Calculated properties

Within transition-state theory on optB88-vdW//r2SCAN+rVV10, the reaction F* + HfCl4 → Cl* + HfFCl3 on fluorine-functionalized amorphous Al₂O₃ at a coverage of 7.2 F/nm² (1.11 nm² periodic slab, gas held at 10 Pa) (remark: r2SCAN+rVV10 missed its lab check on sticking probabilities; a higher saddle may lie on the way; a lower path may exist; one patch of a glass that a learned potential made; other bonds change too; the saddle may be that of another motion; the slab has a lower form; with estimated vibrations) is found to have a log10 of the reverse rate constant in s⁻¹ at 250 °C of 4.6 and a log10 γ (γ = reaction probability per collision) at 250 °C of -0.3.